Simulation summary

- beta-silicon nitride (space group P6_3/m, no. 176), N vacancy paired with an O substitutional on N, N sites with 3 Si ligands, mean bond length 1.73 Å, and 3 Si ligands, mean bond length 1.74 Å, net spin moment 1 μB when the charge is +1 and 0 μB when it is 0: HISS (remark: one charge is never the lowest (negative U)) mass-weighted displacement ΔQ between the charge states (+1/0) 1.71 amu^½ Å, largest displacement of an atom between the charge states (+1/0) 0.18 Å
- monoclinic hafnium oxide, O vacancy paired with a Lu substitutional on Hf, 3-fold Hf-coordinated O site, mean distance 2.08 Å, total magnetic moment 0 μB for q = -1 and 1 μB for q = -2: HSE06 (remark: the pair isn't bound at some charges) mass-weighted displacement ΔQ between the charge states (-1/-2) 2.05 amu^½ Å, largest displacement of an atom between the charge states (-1/-2) 0.12 Å